{"formula": "(101)-oriented Cu₂PdY₃ surface", "sg": "P4/mmm", "case": "t_film = 9.8 Å", "xc": "HSE", "calculated energy band gap [eV]": 0.00}
{"formula": "YbPb", "sg": "P4/mmm", "case": "(110) surface, 12.5 Å film", "xc": "HISS", "calculated energy band gap [eV]": 0.00}
{"formula": "(001)-oriented wolframite-type NbGaO₄ surface", "case": "t_film = 4.9 Å", "xc": "HSE", "calculated energy band gap [eV]": 4.31}
{"formula": "Ga₃ZnCo₄", "sg": "R3̄m", "xc": "HSE", "calculated energy band gap [eV]": 0.00}